| formula | case | method | remark | co-adsorption energy of both molecules before reaction (negative if bound) [eV] | reaction energy (from the separated reactants to the separated products) [eV] | reaction energy (from the separated reactants to the separated products, at the best site found) [eV] | reaction energy (from the separated reactants to the adsorbed products, before desorption) [eV] | desorption energy of the gaseous product [eV] |
|---|---|---|---|---|---|---|---|---|
| α-cristobalite SiO2(101) with 4.9 single silanols per nm² | etch step (*O)2SiF2 + HF(g) + HF(g) → (*O)SiF3 + *OH + HF(g) (HF breaking the Si-O back bond, with a second HF as the proton's relay; once the site has reacted with 1 HF), 1.63 nm² cell | HSE06-D3(BJ)//r2SCAN+rVV10 | not checked against measurements | -1.28 | -0.27 | -0.39 | -0.73 | 0.46 |